1. tetragonal Rb₂SrSnTe₄ (rubidium strontium tin telluride) (space group I-42m, No. 121): PBEsol softest optical mode frequency at q = 0 (negative if unstable) 43.96 cm^-1
2. monoclinic Sc₃AsS₂Se₄ (space group Cm, No. 8), +2.25% uniaxial strain along [010]: r²SCAN+D3(BJ) softest optical mode frequency at q = 0 (negative if unstable) 61.54 cm^-1